[HISS] P-site vacancy close to the HfO2/InP(001) interface (In-terminated substrate), 2.0 Å into the InP from interface 2, the lower cation-terminated (001) face of InP against HfO2, at a site bonded to 4 In (remark: one site in one model; one charge is only metastable; the defect moves or rebonds away from this site; includes a wider rearrangement of the stack; not converged with the cell's size; the same calculation in HSE06 missed its lab check): defect transition level (-1/-3) above EV of InP = 1.93 eV, defect transition level (-3/-4) above EV of InP = 2.62 eV
[TASK] In on P's site near the interface of Al2O3 on In-terminated InP(001), 7.8 Å into the InP from interface 2, the lower cation-terminated (001) face of InP against Al2O3, at a site bonded to 4 In (remark: one site in one model; a metastable level in HSE06; includes a wider rearrangement of the stack; its depth differs with its charge; the same calculation in HSE06 missed its lab check): defect transition level (+4/+3) above EV of InP = 0.00 eV